slab model of the orthorhombic Pca21 Hf0.5Zr0.5O2 (010) surface (free-standing, 6 cation layers), P ∥ c, alternating Hf/Zr planes, 2 O_ads (peroxo) per face per 27 Å² by LDA on r²SCAN+rVV10 geometries (remark: not checked against measurements) → surface energy (mean of both faces, relative to the crystal and free O2 at 0 K) 1.73 J m-2, energy measured from the monoclinic (P21/c) bulk and a reservoir of free O2 at 0 K 520.4 meV per cation, energy of the uncleaved crystal above the bulk monoclinic phase (space group P21/c) 43.3 meV per cation, ΔE_rxn for bare film + O2 → surface peroxide, per O added (negative if exothermic) -0.247 eV, magnitude of the vacuum-level step across the film 0.01 eV
gaseous Zr(SiH3)Cl3, name: trichloro(silyl)zirconium by B2GP-PLYP-D3(BJ)//ωB97X-D3(BJ) (remark: not checked against measurements) → IP_vert 9.51 eV, adiabatic ionization energy 8.87 eV, E(neutral) − E(anion) with both at the neutral equilibrium geometry 1.26 eV, EA_ad 1.70 eV, vertical photodetachment energy of the anion 2.09 eV
amorphous ternary oxide containing indium and zinc in a mole ratio of 1 to 1, O atom (bonded to 3 In; to 4 In without the defect; 2.74 Å from the defect) at an O vacancy holding two H (charge 0; as two H on metals; the missing O was bonded to 4 In; nearest metals In at 2.1 Å, In at 2.1 Å, In at 2.3 Å, In at 2.5 Å and In at 3.5 Å) by HSE06 on r²SCAN geometries (remark: such values missed their lab check; a learned potential made the glass; includes a lasting rearrangement of the glass) → ¹⁷O quadrupolar coupling constant C_Q 5.11 MHz
perovskite BaTiO3, (001) film at 0% biaxial strain, space group R3m, pseudocubic axes a ≤ b by LDA (remark: not checked against measurements) → site-averaged Ti polar displacement δ_a 0.077 Å, b component of the average Ti polar displacement 0.077 Å, average Ti polar off-centering along c 0.077 Å
hydroxylated (0001) surface of α-Al2O3 with a bridging OH density of 15.3 nm⁻², surface Al atom (bonded to 5 O, and to O of the adsorbate; 0.9 Å below the adsorbate-free surface's top heavy atom) beside the adsorbed product of the step OH* + CF3COOH → O2CCF3* + H2O, surface concentration Γ = 0.73 nm⁻² by HSE06 ΔSCF on r²SCAN+rVV10 geometries (remark: its lab check passed, but had no case like this; the product may have lower forms) → ΔE_B(Al 2p3/2) relative to the substrate line 0.26 eV
gaseous Ga(SH)3⁻, doublet, anion of: tris(sulfanyl)gallium by ωB97X-D3(BJ) → Ga(center)–S(ligand) distance 2.316 Å, S-Ga-S bond angle 107 °
α-cristobalite SiO2(101) with 4.9 single silanols per nm², after adsorbing 3.7 HF per nm², removal of one surface atom as H2O(g), 1.63 nm² cell by rev-vdW-DF2//r²SCAN+rVV10 (remark: not checked against measurements; an upper bound) → minimum removal energy over the sites sampled, any ligands coming from the surface 0.75 eV
4H-SiC, fluorine dopant on a carbon site (F(C)), charge-state-specific ground-state geometry by r²SCAN (remark: its two charges lie on unlike sites or axes; not checked against measurements) → transition level (+/3+) above E_v 0.66 eV, pressure derivative of the (+3/+1) level position above the valence-band maximum -1 meV/GPa, pressure coefficient of the depth of the (+3/+1) charge transition level below the conduction band edge 3 meV/GPa